Calculated properties

Task: estimate the r2SCAN meta-GGA result for W on a grain-boundary Sc site in L12 Al3Sc (Σ11 symmetric tilt, plane (113), axis [1-10]) (solute on the Sc site 1.5 Å away from the interface plane, boundary area of 1.11 nm² per solute atom) (remark: not checked against measurements).
Answer: bulk-to-segregation-site energy difference for the solute, substitutional in bulk Al3Sc as reference (negative = exothermic segregation) -0.88 eV

Task: estimate the HSE06 hybrid DFT result for (Si2O)≡Si• + H near the interface of Al2O3/SiO2 on Si(001) (0.6 Å deep in Si, interface 1, top SiO2/Si(001) interface) (remark: one site in one model; a lower structure may be missing; this method missed its lab check).
Answer: H binding energy at fixed charge state q = 0 (free-atom reference, positive = bound) 3.62 eV, BE relative to gas-phase atomic H (EF − EV = 0 in Si, positive = favorable binding) 3.42 eV, E_bind (isolated H atom reference, EF = EV + Eg/2 of Si, > 0 if bound) 3.62 eV and E_bind (isolated H atom reference, EF = E_CBM(Si), > 0 if bound) 3.62 eV

Task: estimate the HSE06 on r2SCAN geometries result for GaAlAs2 (P-4m2) with Te on 6.25% of the As sites (1.4×10²¹ cm⁻³) (ordered alloy, periodic array of neutral dopants, at the undoped r2SCAN lattice, no spin-orbit coupling) (remark: this method missed its lab check; the sampled k-points may miss some valleys).
Answer: Fermi level with the valence band maximum set to zero 2.340 eV, upward shift of the absorption onset energy 0.487 eV, optical effective mass of electrons m*_opt 0.358 m_e and unscreened plasma frequency 2.30 eV

Task: estimate the rev-vdW-DF2 result for the reaction (CH3)2NNH2* → N(CH3)2* + NH2* on Rh(111) precovered with 1.9 (MeCp) per nm² (A = 1.57 nm²) (remark: this method missed its lab check on clean surfaces' barriers; the clean surface's cell may differ in width).
Answer: transition-state destabilization relative to the clean surface, both energies referenced to the gas (positive = less stable) 0.42 eV

Task: estimate the HSE06-D3(BJ)//r2SCAN+rVV10 result for the reaction O-Zr(NMe2)3* + H2 → O-ZrH(NMe2)2* + HNMe2 (co-reactant's ligand exchange; following O-H* + Zr(NMe2)4 → O-Zr(NMe2)3* + HNMe2; the grafted Zr is bonded to one O and one OH of the surface) on OH-terminated α-cristobalite SiO2(101) with 4.9 OH nm⁻² as single silanols (simulation cell of area 1.63 nm²) (remark: the starting surface has a lower form).
Answer: computed band gap of the thin slab before the reaction step (surface states included) 4.57 eV, slab HOMO energy vs. vacuum before reaction -5.61 eV, vacuum-referenced LUMO level of the slab prior to the reaction -1.03 eV, computed thin-slab band gap including surface states at the transition state 4.50 eV, computed gap between the highest occupied and lowest unoccupied levels of the reacted thin slab (surface states included, any gaseous product removed) 4.76 eV and top of the slab's occupied states referenced to vacuum after the step once any gaseous product has left -5.80 eV

Task: estimate the RPBE on rescaled r2SCAN geometries result for one N atom captured by the W monovacancy in WSi2 in I4/mmm (N coordinated by 4 Si) (remark: not checked against measurements).
Answer: binding energy of interstitial nitrogen to the vacancy excluding ZPE (positive for attraction) 2.20 eV and trapping energy of interstitial nitrogen at the vacancy (positive if trapping is favourable, including r2SCAN zero-point energy) 2.22 eV

Task: estimate the r2SCAN+rVV10 result for the band of the Si-H stretch of SiH2 bonded to two Si (the lower in wavenumber of 2 such; one mode per cell) at the reacting site before the step H* + H* → H2(g) (with one atom from each of two neighbouring top atoms that aren't dimerised (SiH-H and GeH-H); each site atom also has an outer H) on hydrogen-terminated Si(001) 2×1 surface (simulation cell of 2.4 nm²) (remark: not checked against measurements).
Answer: surface-normal component of the infrared intensity per cell 4.3 km/mol

Q: What does r2SCAN-D4/SMD//B3LYP-D4 give for the aqueous cleavage of the Si-O bond of Si(OH)2-O in the ring Si(OH)2O(SiH2O)3 (a cluster model of SiO2) by H2F3⁻ (3 further explicit waters, etchant at 1 mol/L, associative path) (remark: this method missed its lab check; the change with temperature is unreliable)?
A: The log10 of the Eyring rate constant per bond (s⁻¹) at 80 °C and 1 M etchant is 6.4.

Q: What does a mean-field microkinetic model on RPBE//rev-vdW-DF2 (worse than guessing on published processes) give for thermal Ni ALD on Ni(111) with CpNiNO dosed before O3 (doses: 10 Pa for 2 s then 100 Pa for 10 s, with 5 s purges) (remark: this model missed its lab check; the growth of metal is probably false, as such processes give oxides; the model has no sink for the precursor's carbon, so any that stays limits growth; saturation is unsure, as dense layers rebuild the surface; self-limited growth)?
A: The net Ni deposition per ALD cycle at 300 °C is 2.1 atoms/nm² and the net Ni deposition per ALD cycle at 400 °C is 4.0 atoms/nm².

Task: estimate the RPBE//rev-vdW-DF2 result for the reaction Al(CH3)Cl2* → AlCl2* + CH3* on Co(0001) (remark: a bond is so stretched that an adsorbate may be little more than its pieces; the barrier may be far too high, as the path may not begin at the reactant's lowest pose; no saddle, as the path falls straight to the products).
Answer: energy of the highest point on the proposed path relative to the adsorbed reactant 0.36 eV

Task: estimate the RPBE//r2SCAN+rVV10 result for the reaction Zr(NEtMe)4 → Zr(NEtMe)3* + NEtMe* (dissociative adsorption) on TiN(100) surface, no adsorbates or surface termination groups (surface supercell of 1.16 nm²) (remark: r2SCAN+rVV10 missed its lab check on barriers; a higher saddle may lie on the way; crowded by its periodic images; the saddle covers only a later part of the step).
Answer: activation barrier relative to the adsorbed state 1.04 eV, ETS − E(separated reactants) 2.32 eV and ΔE‡_overall, largest rise from any state to a subsequent one 2.32 eV

Q: What does HSE06 hybrid DFT give for a vacancy–Ge defect pair (V_O–Ge_Al) in α-Al2O3 (total spin moment of 0 μB in the +3 charge state and 1 μB in the +2 charge state, with a metastable structure in the +3 charge state) (remark: one charge is never the lowest (negative U); the pair isn't bound at some charges)?
A: The triple donor level (3+/2+) above Ev is 2.29 eV and the triple donor level (3+/2+) below Ec is 5.83 eV.